Computed values

| compound | case | functional | remark | result |
|---|---|---|---|---|
| atomic Cl adsorbed on fluorinated monoclinic HfO2(001), with 7.6 bridging F per nm² | coverage 0.95 per nm² | r2SCAN+rVV10 | one of several forms of this termination; the surface is metastable, as it has a lower form | adsorption-induced deformation energy of the surface 0.35 eV; interaction energy (E_int) of the distorted fragments, adsorbate and surface -1.55 eV; nonlocal dispersion component of E_ads -0.16 eV; ΔZPE_ads 0.03 eV; highest adsorbate harmonic frequency 264 cm⁻¹ |
| NiCp2 adsorbed on bare α-Al2O3(0001) | coverage 0.73 per nm², intact | r2SCAN+rVV10 | partly dissociated, with a bond stretched by over 18% | adsorption-induced deformation energy of the surface 1.98 eV; adsorbate preparation energy 4.29 eV; interaction energy (E_int) of the distorted fragments, adsorbate and surface -8.43 eV; nonlocal dispersion component of E_ads -0.71 eV |
| acetylacetone (enol) adsorbed on α-cristobalite SiO2(101) with 2.4 OSiMe3 and 2.4 OH per nm² | coverage 0.61 per nm², intact | r2SCAN+rVV10 | distant slab atoms move, so it may depend on the cell's size; one of several forms of this termination; at best metastable, as a reacted form is lower in r2SCAN+rVV10 | adsorption-induced deformation energy of the surface 0.22 eV; adsorbate preparation energy 0.02 eV; interaction energy (E_int) of the distorted fragments, adsorbate and surface -1.00 eV; nonlocal dispersion component of E_ads -0.40 eV |
| RuCp2 adsorbed on Si(111), with one H on each top Si atom | coverage 0.87 per nm², intact | r2SCAN+rVV10 | - | adsorption-induced deformation energy of the surface 0.00 eV; adsorbate preparation energy 0.00 eV; interaction energy (E_int) of the distorted fragments, adsorbate and surface -0.39 eV; nonlocal dispersion component of E_ads -0.34 eV |